Computed values

hexagonal ScW2C3(20-21) in P63/mmc, #194 / DFT-PBEsol / surface energy: 3.05 J/m^2
RbLiSi2Te3 in R3c / DFT-r2SCAN (remark: without LO-TO splitting) / highest phonon wavenumber at q = 0 (without LO–TO splitting): 338 cm⁻¹
monoclinic Sc3TaO7 in Cm, #8 / DFT-r2SCAN / computed band gap: 4.16 eV
cubic Na3BeF5 in P-43m, #215 / DFT-r2SCAN / mass per unit volume: 2.58 g/cm³ / atomization energy per atom: 4.41 eV atom⁻¹
monoclinic HfTeSe in P2/m, #10, temperature: 300, bands: hse06, doping: 20 / Boltzmann transport in two models of scattering (r²SCAN's bands fitted to HSE06's, with spin-orbit coupling) / two-signed Seebeck coefficient S (T = 300 K): 110 uV/K
monoclinic tantalum oxytribromide in C2/m, #12 / DD-RSH-CAM with spin-orbit coupling / computed band gap: 4.43 eV
LiMgSn in F-43m / r²SCAN+rVV10 / mass per unit volume: 3.37 g/cm³ / atomization energy per atom: 2.49 eV atom⁻¹ / DOS at E_F: 0.531 per eV per atom
hexagonal Re2Os7Pt in P-6m2, #187 / DFT-r2SCAN / formation energy: -0.04 eV atom⁻¹